DFT results

Task: estimate the SevenNet-0 (machine-learned potential) result for Mg2Cd4SSe5 in P1.
Answer: shear modulus (Hill average) 14.82 GPa, Young's modulus (Hill average) 40.08 GPa, highest zone-centre vibration of the computed cell 300.1 cm⁻¹, energy of mixing from Cd6SSe5 and Mg6SSe5 in the P31m structure 1.714 meV/atom, Poisson's ratio (Hill average) 0.353 and longitudinal speed of sound in a polycrystal 3.792 km/s